MoPtTe4 (P-6m2) / DFT-LDA / near-Fermi-level density of states (DOS, window half-width ≈ 0.2 eV): 0.476 states/eV per atom
TiTaFeCo (F-43m) / r2SCAN meta-GGA / mean atomic volume: 13.8 Å³ per atom
Ti3C2N (Immm), under an applied pressure of 6 GPa / DFT (PBEsol) / mean atomic volume: 9.5 Å³ per atom
Al3Y3AgCuZn (P-6) / r2SCAN meta-GGA / mean atomic volume: 20.1 Å³ per atom
Pb4SnS5 (R-3m) / r2SCAN meta-GGA / mean atomic volume: 26.2 Å³ per atom
Hf2Sn3Se10 (P-3m1) / rev-vdW-DF2 / calculated min. direct gap: 0.782 eV
Ba4Ni (Fdd2), (001) in-plane biaxial strain of -1% / PET-OMat-S (machine-learned potential) / strain energy: 0.662 meV/atom / mean biaxial stress (tension positive): -0.139 GPa
SnPt4S10 (C2/m), under an applied pressure of 6 GPa / r2SCAN+D3(BJ) / calculated min. direct gap: 0.658 eV